[r²SCAN+rVV10] monoclinic Fe2VSe3 in P21/m: calculated energy gap = 0.23 eV
[r²SCAN+rVV10] SmHfF7 in P21: cell volume per atom = 15.6 Å3/atom